First-principles data

formula, symmetry, system, method, phonon contribution to the basal-plane electrical resistivity at 300 K [μΩ·cm], c-axis ρ_e-ph at 300 K [μΩ·cm], electron-phonon coupling parameter, electron MFP at 300 K [nm]
D019 Ir3W, P63/mmc, -, DFT-PBEsol, 17.58, 14.18, 0.364, 7.280
tetragonal Ag5ScSi, P4/mmm, cell parameters taken from ScPt5Si, DFT-r2SCAN, 11.01, 14.74, 0.372, 7.931